amorphous In-Ga oxide (In:Ga = 2:1), O atom (bonded to 4 In at 2.15 to 2.58 Å), defect-free, quenched sample 6 by LAK on r2SCAN geometries (remark: such values missed their lab check; a learned potential made the glass) => ¹⁷O quadrupole coupling constant (C_Q) 3.41 MHz
a-InZnO (In:Zn = 5:1), O atom (bonded to 2 In and 1 Zn at 1.93 to 2.16 Å), non-defective cell, melt-quench realization 5 by r2SCAN with semicore states (remark: such values missed their lab check; a learned potential made the glass) => ¹⁷O quadrupole coupling constant (C_Q) -3.96 MHz
a-GaZnO (Ga:Zn = 1:1), O atom (bonded to 2 Ga and 2 Zn; to 2 Ga and 1 Zn without the defect; 3.68 Å from the defect) at interstitial H (charge -1; as a hydroxyl; nearest metals Zn at 2.3 Å, Zn at 2.4 Å, Ga at 2.6 Å, Zn at 2.9 Å and Ga at 2.9 Å) by r2SCAN meta-GGA (remark: such values missed their lab check; a learned potential made the glass; metals trap two of the electrons; includes a lasting rearrangement of the glass; the sign means little, as η is near 1) => ¹⁷O quadrupole coupling constant (C_Q) 3.64 MHz, electric field gradient asymmetry parameter 0.94
a-InZnO (In:Zn = 1:5), O atom (bonded to 2 In and 2 Zn; 3.10 Å from the defect) at interstitial H (charge -1; as a hydroxyl; nearest metals Zn at 2.5 Å, Zn at 2.6 Å, Zn at 2.6 Å, Zn at 2.7 Å and In at 2.7 Å) by r2SCAN meta-GGA (remark: such values missed their lab check; a learned potential made the glass; it may ionize in a larger cell; metals trap two of the electrons, and in HSE06 such forms are almost never as stable as charge +1; includes a lasting rearrangement of the glass) => ¹⁷O quadrupole coupling constant (C_Q) 2.84 MHz, electric field gradient asymmetry parameter 0.70
a-InZnO (In:Zn = 2:1), O atom (bonded to 4 In; 3.16 Å from the defect) at interstitial H (charge -1; as a hydroxyl; nearest metals Zn at 2.4 Å, Zn at 2.6 Å, In at 2.7 Å, In at 2.8 Å and In at 2.8 Å) by LAK on r2SCAN geometries (remark: such values missed their lab check; a learned potential made the glass; it may ionize in a larger cell; metals trap two of the electrons, and in HSE06 such forms are almost never as stable as charge +1) => ¹⁷O quadrupole coupling constant (C_Q) -2.29 MHz
amorphous indium gallium zinc oxide with an atomic ratio of In:Ga:Zn = 2:1:3, O atom (bonded to 2 In, 1 Ga and 1 Zn; 2.72 Å from the defect) at an O vacancy holding one H (charge -1; as H on metal; the missing O was bonded to 2 In and 2 Zn; nearest metals In at 2.2 Å, In at 2.3 Å, Zn at 2.4 Å, Ga at 2.9 Å and Zn at 3.0 Å) by LAK on r2SCAN geometries (remark: such values missed their lab check; a learned potential made the glass; it may ionize in a larger cell; metals trap two of the electrons, and in HSE06 such forms are almost never as stable as charge +1) => ¹⁷O quadrupole coupling constant (C_Q) -2.69 MHz
amorphous indium gallium zinc oxide with an atomic ratio of In:Ga:Zn = 3:1:1, O atom (bonded to 4 In; 3.84 Å from the defect) at an O vacancy (charge 0; the missing O was bonded to 3 In and 1 Zn; nearest metals In at 1.8 Å, In at 2.1 Å, Zn at 2.4 Å, In at 2.4 Å and Ga at 2.9 Å) by HSE06 on r2SCAN geometries (remark: such values missed their lab check; a learned potential made the glass; the sign means little, as η is near 1) => ¹⁷O quadrupole coupling constant (C_Q) 1.85 MHz
a-InGaO (In:Ga = 1:5), O atom (bonded to 2 In and 2 Ga; 3.31 Å from the defect) at an O vacancy holding one H (charge -1; as H on metal; the missing O was bonded to 1 In and 2 Ga; nearest metals Ga at 1.6 Å, In at 1.7 Å, Ga at 2.2 Å, Ga at 3.3 Å and In at 3.4 Å) by r2SCAN meta-GGA (remark: such values missed their lab check; a learned potential made the glass; metals trap two of the electrons, and in HSE06 such forms are almost never as stable as charge +1; includes a lasting rearrangement of the glass) => ¹⁷O quadrupole coupling constant (C_Q) 1.69 MHz, electric field gradient asymmetry parameter 0.69
amorphous indium gallium zinc oxide with an atomic ratio of In:Ga:Zn = 1:2:1, O atom (bonded to 2 In, 1 Ga and 1 Zn; to 2 In and 1 Ga without the defect; 2.64 Å from the defect) at interstitial H (charge -1; as H on metal; nearest metals In at 1.7 Å, Ga at 2.5 Å, Ga at 3.1 Å, Ga at 3.1 Å and In at 3.2 Å) by LAK on r2SCAN geometries (remark: such values missed their lab check; a learned potential made the glass; usually not the lowest form at this charge) => ¹⁷O quadrupole coupling constant (C_Q) 3.79 MHz
amorphous Ga-Zn oxide (Ga:Zn = 1:5), O atom (bonded to 4 Zn at 1.98 to 2.27 Å), defect-free, quenched sample 5 by r2SCAN with semicore states (remark: such values missed their lab check; a learned potential made the glass) => ¹⁷O quadrupole coupling constant (C_Q) 3.83 MHz
amorphous InGaZnO4 (cooled at 3 K/ps), O atom (bonded to 2 In and 2 Zn; 3.99 Å from the defect) at an O vacancy holding one H (charge -1; as H on metal; the missing O was bonded to 2 Ga and 2 Zn; nearest metals Ga at 1.6 Å, Zn at 1.7 Å, Zn at 2.0 Å, Ga at 2.5 Å and Zn at 3.4 Å) by LAK on r2SCAN geometries (remark: such values missed their lab check; a learned potential made the glass; it may ionize in a larger cell; metals trap two of the electrons, and in HSE06 such forms are almost never as stable as charge +1) => ¹⁷O quadrupole coupling constant (C_Q) -1.61 MHz
amorphous indium gallium zinc oxide with an atomic ratio of In:Ga:Zn = 1:3:2, O atom (bonded to 2 Ga; 3.28 Å from the defect) at an O vacancy holding one H (charge +1; as H on metal; the missing O was bonded to 2 In and 1 Ga; nearest metals In at 1.9 Å, In at 2.1 Å, Ga at 2.8 Å, Zn at 3.3 Å and Ga at 3.4 Å) by LAK on r2SCAN geometries (remark: such values missed their lab check; a learned potential made the glass) => ¹⁷O quadrupole coupling constant (C_Q) -4.77 MHz
a-InGaO (In:Ga = 1:2), O atom (bonded to 1 In and 2 Ga at 1.84 to 2.11 Å) (the higher in coupling of 2 such), non-defective cell, melt-quench realization 7 by r2SCAN with semicore states (remark: such values missed their lab check; a learned potential made the glass) => ¹⁷O quadrupole coupling constant (C_Q) 4.05 MHz
a-GaZnO (Ga:Zn = 5:1), O atom (bonded to 3 Ga; 3.89 Å from the defect) at an O vacancy (charge +2; the missing O was bonded to 3 Ga; nearest metals Ga at 2.0 Å, Ga at 2.2 Å, Ga at 2.2 Å, Ga at 3.1 Å and Ga at 3.6 Å) by LAK on r2SCAN geometries (remark: such values missed their lab check; a learned potential made the glass) => ¹⁷O quadrupole coupling constant (C_Q) 4.46 MHz
amorphous indium gallium zinc oxide with an atomic ratio of In:Ga:Zn = 1:4:1, O atom (bonded to 3 Ga; 2.75 Å from the defect) at an O vacancy holding one H (charge -1; as H on metal; the missing O was bonded to 1 In and 2 Ga; nearest metals In at 1.8 Å, Ga at 1.8 Å, Ga at 2.4 Å, Ga at 3.2 Å and Ga at 3.3 Å) by HSE06 on r2SCAN geometries (remark: such values missed their lab check; a learned potential made the glass; metals trap two of the electrons, and in HSE06 such forms are almost never as stable as charge +1) => ¹⁷O quadrupole coupling constant (C_Q) 5.23 MHz
amorphous In-Ga-Zn oxide (In:Ga:Zn = 2:2:1), O atom (bonded to 4 In; to 3 In without the defect; 3.24 Å from the defect) at interstitial H (charge +1; as a hydroxyl; nearest metals In at 2.7 Å, Zn at 2.9 Å, In at 3.0 Å, Zn at 3.0 Å and In at 3.0 Å) by LAK on r2SCAN geometries (remark: such values missed their lab check; a learned potential made the glass; includes a lasting rearrangement of the glass) => ¹⁷O quadrupole coupling constant (C_Q) 2.24 MHz